DFT results

CrMnFeGa (F-43m) | MS-PBEl | density of electronic states g(E) within roughly 0.4 eV on either side of the Fermi level: 0.575 states/eV per atom
Hg$_{4}$AgPd$_{4}$ (I4/mmm) | OFR2 | density of electronic states g(E) within roughly 0.4 eV on either side of the Fermi level: 0.313 states/eV per atom
Ga$_{3}$N$_{2}$P (I$\bar{4}$m2), neutral Ga vacancy (next to 2 N and 2 P), 30-atom cell, from the pure elements | DFT-HSE06 (remark: doubtful: it includes the strain energy of another functional's geometry) | E$_{f}$: 2.7 eV
(100) Co$_{2}$Pt$_{2}$Ni$_{7}$ surface (C2/m), 11.4 Å film | DFT-HSE06 | calculated band gap: 0.0 eV